{"formula": "amorphous oxide with a metal composition of In:Ga:Zn = 1:3:6", "case": "O atom (neighbours Ga at 1.90 Å (which has 4 O), Zn at 1.99 Å (4 O), Zn at 2.07 Å (4 O), Zn at 2.10 Å (4 O); 2.2 Å from the defect) at an O vacancy (charge +2; the missing O was bonded to 2 Ga and 1 Zn; nearest metals Ga at 2.0 Å, Zn at 2.5 Å, Zn at 3.1 Å, Ga at 3.2 Å and Zn at 3.4 Å)", "xc": "HSE06 ΔSCF on r2SCAN geometries", "remark": "not checked against measurements; a learned potential made the glass; includes a lasting rearrangement of the glass; without the cell's charged background, about 0.2 eV higher per unit of positive charge", "core-level O 1s binding-energy shift (relative to its element's mean in the defect-free film) [eV]": 0.97}
{"formula": "4H-SiC", "case": "(H_i–O_C) defect complex, on the hexagonal site of C, net spin 0 μB at charge +3 and 1 μB at charge +2", "xc": "HISS", "remark": "one charge is never the lowest (negative U); the pair isn't bound at some charges; one vibration describes it poorly; such barriers missed their lab check, and real ones can be far lower", "classical capture barrier from the configuration-coordinate curves (hole capture at charge +2) [eV]": 0.55, "Marcus capture barrier (hole capture at charge +2) [eV]": 0.16}